DFT results

YPdSb2 (P4/nmm) | DFT (r2SCAN) | width of the photon-energy range with hyperbolic dispersion: 0.00 eV | avg. Im ε_inter for λ from 800 to 2500 nm: 38
Na3Sr(O2)4 (Fmmm) | DFT (r2SCAN) | width of the photon-energy range with hyperbolic dispersion: 0.18 eV | avg. Im ε_inter for λ from 800 to 2500 nm: 2.1
TmAl (Pbcm, orthorhombic) | DFT (r2SCAN) | width of the photon-energy range with hyperbolic dispersion: 0.00 eV | avg. Im ε_inter for λ from 800 to 2500 nm: 43
PtIn4 (P4/mmm, tetragonal) | DFT (r2SCAN) | width of the photon-energy range with hyperbolic dispersion: 0.00 eV | avg. Im ε_inter for λ from 800 to 2500 nm: 28
In5Sb (Amm2, orthorhombic) | DFT (r2SCAN) | width of the photon-energy range with hyperbolic dispersion: 0.00 eV | avg. Im ε_inter for λ from 800 to 2500 nm: 94
CaAu2Zn9 (I4_1/amd, tetragonal) | DFT (r2SCAN) | width of the photon-energy range with hyperbolic dispersion: 0.00 eV | avg. Im ε_inter for λ from 800 to 2500 nm: 55
CuIn4 (I4/mmm, tetragonal) | DFT (r2SCAN) | width of the photon-energy range with hyperbolic dispersion: 0.00 eV | avg. Im ε_inter for λ from 800 to 2500 nm: 61
La2RhGa (P21/m) | DFT (r2SCAN) | width of the photon-energy range with hyperbolic dispersion: 0.00 eV | avg. Im ε_inter for λ from 800 to 2500 nm: 48
LaTa4N6 (Cmcm, orthorhombic) | DFT (r2SCAN) | width of the photon-energy range with hyperbolic dispersion: 0.36 eV | avg. Im ε_inter for λ from 800 to 2500 nm: 17
Pd3AgAu4 (C2/m, monoclinic) | DFT (r2SCAN) | width of the photon-energy range with hyperbolic dispersion: 0.00 eV | avg. Im ε_inter for λ from 800 to 2500 nm: 28
Sc4Ni2Rh (R-3m, rhombohedral) | DFT (r2SCAN) | width of the photon-energy range with hyperbolic dispersion: 0.00 eV | avg. Im ε_inter for λ from 800 to 2500 nm: 36
CaYRh4Ge4 (P4/mmm, tetragonal) | DFT (r2SCAN) | width of the photon-energy range with hyperbolic dispersion: 0.00 eV | avg. Im ε_inter for λ from 800 to 2500 nm: 26
SrPd2PtAs (P4/nmm, tetragonal) | DFT (r2SCAN) | width of the photon-energy range with hyperbolic dispersion: 0.00 eV | avg. Im ε_inter for λ from 800 to 2500 nm: 28
Y3Mg2RhIr2In (Amm2) | DFT (r2SCAN) | width of the photon-energy range with hyperbolic dispersion: 0.00 eV | avg. Im ε_inter for λ from 800 to 2500 nm: 39
Zn5Ga6Al (C2/m, monoclinic) | DFT (r2SCAN) | width of the photon-energy range with hyperbolic dispersion: 0.00 eV | avg. Im ε_inter for λ from 800 to 2500 nm: 37
Sr2Zn6Si3 (P-62m, hexagonal) | DFT (r2SCAN) | width of the photon-energy range with hyperbolic dispersion: 0.08 eV | avg. Im ε_inter for λ from 800 to 2500 nm: 14
YRuPdGe2 (I-4m2, tetragonal) | DFT (r2SCAN) | width of the photon-energy range with hyperbolic dispersion: 0.00 eV | avg. Im ε_inter for λ from 800 to 2500 nm: 30
Ba5LaIn6 (Immm, orthorhombic) | DFT (r2SCAN) | width of the photon-energy range with hyperbolic dispersion: 0.00 eV | avg. Im ε_inter for λ from 800 to 2500 nm: 29
RhPtIn4 (P4/mmm) | DFT (r2SCAN) | width of the photon-energy range with hyperbolic dispersion: 0.00 eV | avg. Im ε_inter for λ from 800 to 2500 nm: 22
SrPt2In2 (I4/mmm, tetragonal) | DFT (r2SCAN) | width of the photon-energy range with hyperbolic dispersion: 0.00 eV | avg. Im ε_inter for λ from 800 to 2500 nm: 29
BaTeSe2 (C222, orthorhombic) | r²SCAN+rVV10 | width of the photon-energy range with hyperbolic dispersion: 0.77 eV | avg. Im ε_inter for λ from 800 to 2500 nm: 7.0
Ba3Pt7In2 (R-3m, rhombohedral) | DFT (r2SCAN) | width of the photon-energy range with hyperbolic dispersion: 0.00 eV | avg. Im ε_inter for λ from 800 to 2500 nm: 35
SrAu4In2Al (R-3m, rhombohedral) | DFT (r2SCAN) | width of the photon-energy range with hyperbolic dispersion: 0.01 eV | avg. Im ε_inter for λ from 800 to 2500 nm: 44
Hf3Zr3In2 (Pmmm) | DFT (r2SCAN) | width of the photon-energy range with hyperbolic dispersion: 0.00 eV | avg. Im ε_inter for λ from 800 to 2500 nm: 49